Simulation summary

With HSE06 on r2SCAN+rVV10 geometries, we obtain for polar Pca2₁ Hf$_{0.5}$Zr$_{0.5}$O$_{2}$ with cation-site fractions of 3.12% Zn and 3.12% W (σ = 0, Hf$_{15}$Zr$_{15}$ZnWO$_{64}$ SQS (one configuration), homogeneous P reversal through P4_2/nmc) (remark: not checked against measurements; the tetragonal structure is no minimum here, so the path may pass by others) a ferroelectric switching barrier of 48.8 meV per formula unit.

Calculations on wurtzite ZnO alloyed with Ca at 8.33% of the cation sites ((0001) film with ε$_{xx}$ = ε$_{yy}$ = +3% in the film plane, one Zn$_{44}$Ca$_{4}$O$_{48}$ SQS supercell, all dipoles reversed together via the layered hexagonal structure) with LDA (remark: not checked against measurements) yield a ferroelectric switching barrier of 104.2 meV per formula unit, a reaction energy of polarization switching, E$_{final}$ − E$_{initial}$, without dopant rearrangement of 0.0 meV per formula unit and a spontaneous polarisation along c, taken as half the switched charge of 69.1 μC/cm2.

Calculations on Zn/Si co-substituted wurtzite AlN with cation-site fractions of 16.7% Zn and 16.7% Si ((0001) film, -2% biaxial strain, one Al$_{32}$Zn$_{8}$Si$_{8}$N$_{48}$ SQS, lowest-barrier unconstrained switching path found, 48 f.u.) with r²SCAN (remark: not checked against measurements) yield a ferroelectric switching barrier of 92.9 meV per formula unit.

With r²SCAN, we obtain for Ti-alloyed polar Pca2₁ HfO$_{2}$ with Ti on 12.5% of cation sites ((111) film, +2% biaxial strain, one Hf$_{28}$Ti$_{4}$O$_{64}$ SQS, lowest-barrier unconstrained switching path found, 32 f.u.) (remark: not checked against measurements; the saddle is unconfirmed) a ferroelectric switching barrier of 6.8 meV per formula unit.

With r²SCAN, we obtain for europium-doped ZrO$_{2}$ in the polar Pca2_1 phase, Eu on 6.25% of cation sites with compensating V_O on 1.56% of O sites (zero external stress, single Zr$_{30}$Eu$_{2}$O$_{63}$ SQS cell, lowest-lying free (unconstrained) switching path found, 32-f.u. cell) (remark: not checked against measurements) a ferroelectric switching barrier of 15.0 meV per formula unit.

With HSE06 on r2SCAN+rVV10 geometries, we obtain for wurtzite AlN with Mg on 8.33% of the cation sites and Si on 8.33% of the cation sites ((0001) film at -2% biaxial strain, one quasi-random Al40Mg4Si4N48 cell, uniform polarization reversal through the layered hexagonal structure) (remark: not checked against measurements) a ferroelectric switching barrier of 577.0 meV per formula unit.

With HSE06 on r2SCAN+rVV10 geometries, we obtain for erbium-doped HfO$_{2}$ in the polar Pca2_1 phase, Er on 6.25% of cation sites with compensating V_O on 1.56% of O sites ((001) epitaxial film, biaxial strain of +2%, alloy modelled by one Hf$_{30}$Er$_{2}$O$_{63}$ SQS, spatially uniform switching via a tetragonal structure) (remark: not checked against measurements; the tetragonal structure is no minimum here, so the path may pass by others) a ferroelectric switching barrier of 51.5 meV per formula unit.

With r2SCAN+rVV10, we obtain for polar Pca2₁ ZrO$_{2}$ with cation-site fractions of 3.12% Ge and 3.12% Sn (zero external stress, single Zr$_{30}$GeSnO$_{64}$ SQS cell, lowest-lying free (unconstrained) switching path found, 32-f.u. cell) (remark: not checked against measurements) a ferroelectric switching barrier of 14.5 meV per formula unit.

Calculations on wurtzite GaN with Be on 16.7% of the cation sites and Zr on 16.7% of the cation sites (stress-free, one quasi-random Ga32Be8Zr8N48 cell, lowest unconstrained path found for polarization reversal in 48 formula units) with r2SCAN+rVV10 (remark: not checked against measurements) yield a ferroelectric switching barrier of 76.1 meV per formula unit.

With HSE06 on r2SCAN+rVV10 geometries, we obtain for magnesium-doped Hf$_{0.5}$Zr$_{0.5}$O$_{2}$ in the polar Pca2_1 phase, Mg on 6.25% of cation sites with compensating V_O on 3.12% of O sites ((111) thin film, in-plane biaxial strain +2%, one Hf$_{15}$Zr$_{15}$Mg$_{2}$O$_{62}$ quasirandom supercell, homogeneous ferroelectric switching along the polar/spacer layer-exchange path) (remark: not checked against measurements) a ferroelectric switching barrier of 38.3 meV per formula unit.

With r²SCAN, we obtain for polar Pca2₁ ZrO$_{2}$ with cation-site fractions of 3.12% Y and 3.12% V (mechanically free, single SQS configuration Zr$_{30}$YVO$_{64}$, uniform polarization flip, spacer layers turn polar and polar layers turn into spacers) (remark: not checked against measurements) a ferroelectric switching barrier of 24.4 meV per formula unit, a reaction energy of polarization switching, E$_{final}$ − E$_{initial}$, without dopant rearrangement of -0.5 meV per formula unit and a spontaneous polarisation along c, taken as half the switched charge of 45.8 μC/cm2.

With LDA, we obtain for polar orthorhombic (Pca21) Hf0.5Zr0.5O2 with N on 3.12% of the anion sites and compensating vacancies on 1.56% of the O sites ((111) film at -2% biaxial strain, one quasi-random Hf16Zr16O61N2 cell, lowest unconstrained path found for polarization reversal in 32 formula units) (remark: not checked against measurements) a ferroelectric switching barrier of 32.2 meV per formula unit.

With r²SCAN, we obtain for polar orthorhombic (Pca21) HfO2 with Eu on 12.5% of the cation sites and compensating vacancies on 3.12% of the O sites (stress-free, one quasi-random Hf28Eu4O62 cell, uniform polarization reversal with the polar and spacer layers swapping roles) (remark: not checked against measurements) a ferroelectric switching barrier of 50.2 meV per formula unit, a reaction energy of polarization switching, E$_{final}$ − E$_{initial}$, without dopant rearrangement of 44.7 meV per formula unit and a spontaneous polarisation along c, taken as half the switched charge of 40.8 μC/cm2.

With HSE06 on r2SCAN+rVV10 geometries, we obtain for magnesium-doped HfO$_{2}$ in the polar Pca2_1 phase, Mg on 6.25% of cation sites with compensating V_O on 3.12% of O sites ((111) thin film, in-plane biaxial strain 0%, one Hf$_{30}$Mg$_{2}$O$_{62}$ quasirandom supercell, homogeneous ferroelectric switching along the polar/spacer layer-exchange path) (remark: not checked against measurements; the band's highest image may be no saddle; another path to the same state is lower) a ferroelectric switching barrier of 69.6 meV per formula unit.

With r2SCAN+rVV10, we obtain for yttrium-doped Hf$_{0.5}$Zr$_{0.5}$O$_{2}$ in the polar Pca2_1 phase, Y on 12.5% of cation sites with compensating V_O on 3.12% of O sites ((111) film, +2% biaxial strain, one Hf$_{14}$Zr$_{14}$Y$_{4}$O$_{62}$ SQS, lowest-barrier unconstrained switching path found, 32 f.u.) (remark: not checked against measurements; the polar phase is strongly distorted) a ferroelectric switching barrier of 48.2 meV per formula unit.

Calculations on w-AlN with 6.25% O on the anion sublattice and 2.08% compensating vacancies on the cation sublattice ((0001) film at 0% biaxial strain, Al47N45O3 cell, lowest unconstrained path found for polarization reversal in 48 formula units) with HSE06 on r2SCAN+rVV10 geometries (remark: not checked against measurements) yield a ferroelectric switching barrier of 81.0 meV per formula unit.

Calculations on calcium-doped HfO$_{2}$ in the polar Pca2_1 phase, Ca on 6.25% of cation sites with compensating V_O on 3.12% of O sites ((001) thin film, in-plane biaxial strain -2%, one Hf$_{30}$Ca$_{2}$O$_{62}$ quasirandom supercell, homogeneous ferroelectric switching along the polar/spacer layer-exchange path) with r2SCAN+rVV10 (remark: not checked against measurements) yield a ferroelectric switching barrier of 77.5 meV per formula unit, a reaction energy of polarization switching, E$_{final}$ − E$_{initial}$, without dopant rearrangement of 55.3 meV per formula unit and a spontaneous polarisation along c, taken as half the switched charge of 51.9 μC/cm2.

Calculations on polar o-phase Hf$_{0.5}$Zr$_{0.5}$O$_{2}$ (Pca21, No. 29) with Se at an anion-site fraction of 1.56% (mechanically free, single SQS configuration Hf$_{16}$Zr$_{16}$O$_{63}$Se, uniform polarization flip, spacer layers turn polar and polar layers turn into spacers) with r²SCAN (remark: not checked against measurements; another path to the same state is lower) yield a ferroelectric switching barrier of 59.3 meV per formula unit.

Calculations on Pca21 ZrO$_{2}$ with N replacing 1.56% of the anions and Cl replacing 1.56% of the anions (unstressed, Zr$_{32}$O$_{62}$NCl simulation cell, uniform polarization switching through a tetragonal intermediate structure) with HSE06 on r2SCAN+rVV10 geometries (remark: not checked against measurements) yield a ferroelectric switching barrier of 49.9 meV per formula unit.

With r2SCAN+rVV10, we obtain for polar orthorhombic (Pca21) HfO2 with Al on 12.5% of the cation sites and Mo on 6.25% of the cation sites (stress-free, one quasi-random Hf26Al4Mo2O64 cell, uniform polarization reversal through the tetragonal structure) (remark: not checked against measurements; the path passes a structure below both polar states; the tetragonal structure is distorted) a ferroelectric switching barrier of 17.2 meV per formula unit.

Calculations on lanthanum-doped HfO$_{2}$ in the polar Pca2_1 phase, La on 6.25% of cation sites with compensating V_O on 1.56% of O sites ((111) film, -3% biaxial strain, one Hf$_{30}$La$_{2}$O$_{63}$ SQS, lowest-barrier unconstrained switching path found, 32 f.u.) with HSE06 on r2SCAN+rVV10 geometries (remark: not checked against measurements) yield a ferroelectric switching barrier of 27.5 meV per formula unit.

With HSE06 on r2SCAN+rVV10 geometries, we obtain for polar Pca2₁ HfO$_{2}$ with cation-site fractions of 6.25% Sc and 3.12% Mo (no applied stress, one quasirandom Hf$_{29}$Sc$_{2}$MoO$_{64}$ supercell, single-domain homogeneous reversal, Pbcm-mediated, O crossing from one side of the cation planes to the other) (remark: not checked against measurements) a ferroelectric switching barrier of 191.8 meV per formula unit.

With GGA-PBEsol, we obtain for Pca21 HfO$_{2}$ with N replacing 3.12% of the anions and H replacing 3.12% of the anions (polarization flipped uniformly in a stress-free Hf$_{32}$O$_{60}$N$_{2}$H$_{2}$ cell, Pbcm route with oxygen moving to the other side of the cation planes) (remark: not checked against measurements) a ferroelectric switching barrier of 161.0 meV per formula unit, a reaction energy of polarization switching, E$_{final}$ − E$_{initial}$, without dopant rearrangement of 13.8 meV per formula unit and a spontaneous polarisation along c, taken as half the switched charge of 66.2 μC/cm2.

With LDA, we obtain for lanthanum-doped ZrO$_{2}$ in the polar Pca2_1 phase, La on 6.25% of cation sites with compensating V_O on 1.56% of O sites ((001) film with ε$_{xx}$ = ε$_{yy}$ = 0% in the film plane, one Zr$_{30}$La$_{2}$O$_{63}$ SQS supercell, homogeneous reversal via space group Pbcm, O atoms traversing the cation planes) (remark: not checked against measurements) a ferroelectric switching barrier of 126.9 meV per formula unit, a reaction energy of polarization switching, E$_{final}$ − E$_{initial}$, without dopant rearrangement of 4.2 meV per formula unit and a spontaneous polarisation along c, taken as half the switched charge of 65.9 μC/cm2.

Calculations on polar Pca2₁ HfO$_{2}$ with cation-site fractions of 6.25% Ba and 6.25% Mo (zero external stress, single Hf$_{28}$Ba$_{2}$Mo$_{2}$O$_{64}$ SQS cell, lowest-lying free (unconstrained) switching path found, 32-f.u. cell) with r²SCAN (remark: not checked against measurements; the saddle is unconfirmed) yield a ferroelectric switching barrier of 2.5 meV per formula unit.

With r²SCAN, we obtain for gadolinium-doped HfO$_{2}$ in the polar Pca2_1 phase, Gd on 6.25% of cation sites with compensating V_O on 1.56% of O sites ((001) film with ε$_{xx}$ = ε$_{yy}$ = -1% in the film plane, one Hf$_{30}$Gd$_{2}$O$_{63}$ SQS supercell, homogeneous reversal via space group Pbcm, O atoms traversing the cation planes) (remark: not checked against measurements) a ferroelectric switching barrier of 168.0 meV per formula unit, a reaction energy of polarization switching, E$_{final}$ − E$_{initial}$, without dopant rearrangement of 3.6 meV per formula unit and a spontaneous polarisation along c, taken as half the switched charge of 67.6 μC/cm2.

With HSE06 on r2SCAN+rVV10 geometries, we obtain for polar orthorhombic ZrO$_{2}$ (space group Pca2_1) with 6.25% of the cations replaced by Nb and 3.12% of the anions replaced by N (no applied stress, one quasirandom Zr$_{30}$Nb$_{2}$O$_{62}$N$_{2}$ supercell, single-domain homogeneous reversal, Pbcm-mediated, O crossing from one side of the cation planes to the other) (remark: not checked against measurements) a ferroelectric switching barrier of 158.1 meV per formula unit.

With GGA-PBEsol, we obtain for Mg/Hf co-substituted wurtzite Al$_{0.75}$Sc$_{0.25}$N with cation-site fractions of 8.33% Mg and 8.33% Hf (0 GPa, one Al$_{28}$Sc$_{12}$Hf$_{4}$Mg$_{4}$N$_{48}$ quasirandom supercell, spatially uniform +P to −P switching through P6_3/mmc) (remark: not checked against measurements) a ferroelectric switching barrier of 28.1 meV per formula unit, a reaction energy of polarization switching, E$_{final}$ − E$_{initial}$, without dopant rearrangement of 5.2 meV per formula unit and a spontaneous polarisation along c, taken as half the switched charge of 101.3 μC/cm2.

Calculations on wurtzite GaN with Ca on 8.33% of the cation sites and Hf on 8.33% of the cation sites ((0001) film at 0% biaxial strain, one quasi-random Ga40Ca4Hf4N48 cell, lowest unconstrained path found for polarization reversal in 48 formula units) with r2SCAN+rVV10 (remark: not checked against measurements) yield a ferroelectric switching barrier of 94.8 meV per formula unit.

With r2SCAN+rVV10, we obtain for polar orthorhombic (Pca21) Hf0.5Zr0.5O2 with Al on 3.12% of the cation sites, Sc on 3.12% of the cation sites and compensating vacancies on 1.56% of the O sites (stress-free, one quasi-random Hf15Zr15AlScO63 cell, uniform polarization reversal with the polar and spacer layers swapping roles) (remark: not checked against measurements; another path to the same state is lower) a ferroelectric switching barrier of 86.7 meV per formula unit.

With LDA, we obtain for polar orthorhombic (Pca21) ZrO2 with Nd on 6.25% of the cation sites and compensating vacancies on 1.56% of the O sites ((001) film at +2% biaxial strain, one quasi-random Zr30Nd2O63 cell, uniform polarization reversal with oxygen crossing the cation planes, through Pbcm) (remark: not checked against measurements) a ferroelectric switching barrier of 125.8 meV per formula unit, a reaction energy of polarization switching, E$_{final}$ − E$_{initial}$, without dopant rearrangement of 4.2 meV per formula unit and a spontaneous polarisation along c, taken as half the switched charge of 67.0 μC/cm2.

With r2SCAN+rVV10, we obtain for polar Pca2₁ Hf$_{0.5}$Zr$_{0.5}$O$_{2}$ with cation-site fractions of 12.5% Y and 6.25% W (zero external stress, single Hf$_{13}$Zr$_{13}$Y$_{4}$W$_{2}$O$_{64}$ SQS cell, lowest-lying free (unconstrained) switching path found, 32-f.u. cell) (remark: not checked against measurements) a ferroelectric switching barrier of 18.8 meV per formula unit.